DFT results

Calculations on SnSi$_{3}$ [P-4m2, No. 115] with HSE06 hybrid DFT yield a calculated minimum vertical band gap of 0.658 eV. With HSE06 hybrid DFT, we obtain for gallium monosulfide [Pnnm, No. 58] a calculated minimum vertical band gap of 3.235 eV and a direction-averaged hole mass m$_{h}$ (harmonic mean) of 0.655 m_0. Measurements on GaS (hexagonal layered, P63/mmc) find a smallest direct gap of 3.1 eV.